DFT results

When potassium sodium chloride (K2NaCl3) in I4/mmm (-1% (001) biaxial strain) is calculated with WC, the calculated E_g is 4.9 eV.
We ran rVV10 on titanium platinum silicide (TiPtSi) in F-43m and found that its calculated minimum direct band gap is 1.697 eV.
When yttrium scandium aluminum nitride (YSc2AlN4) in I4/mmm is calculated with PBEsol, the cell volume per atom is 11 A^3/atom.
When CdCl2-type CoCl2 in R-3m (-0.8% uniaxial strain along [11-20]) is calculated with vdW-DF-cx (remark: without LO-TO splitting), the highest-frequency Γ mode without LO–TO splitting is 277 cm-1.